At the DFT (r2SCAN) level, tetragonal LaIr₂GeAs in P4/nmm, no. 129 shows an imaginary dielectric function ε2 (interband only) at 0.5 eV of 40, an imaginary dielectric function ε2 (interband only) at 0.75 eV of 28, an imaginary dielectric function ε2 (interband only) at 1 eV of 31, an imaginary dielectric function ε2 (interband only) at 1.25 eV of 26, an imaginary dielectric function ε2 (interband only) at 1.5 eV of 22 and an imaginary dielectric function ε2 (interband only) at 2 eV of 15.
According to r2SCAN+rVV10, monoclinic C₁₂H₈Cl₂N₂ in P2₁/c, no. 14 has a formation energy of 0.0 eV per atom.